First-principles data

PBEsol predicts that a CuInP2S6-type monolayer of CuBiP2S6 in its polar form (taken dipole up, perpendicular applied field D/ε0, positive when pointing up, clamped-ion) (remark: not checked against measurements) has an out-of-plane electronic polarizability per area over ε0 (slope of the potential step against the field) of 5.27 Å.